{"compound": "clean (100) facet of the cubic polymorph of TaN (distorted structure)", "system": "surface Ta atom (bonded to 5 N, and to F of the adsorbate; 0.6 Å below the adsorbate-free surface's top heavy atom; one of 4 alike) beside intact adsorbed MoF6, coverage 0.65 per nm²", "method": "RPBE ΔSCF on r²SCAN+rVV10 geometries", "remark": "its lab check passed, but had no case like this; the thin slab distorts; the surface is metastable, as it has a lower form; the slab is probably too thin, so it may be 0.4 eV off; its calibration, in a metal, may not carry over; at best metastable, as a reacted form is lower", "EB(Ta 4f7/2) (EF = 0, calibrated to one experimental line) [eV]": 23.97}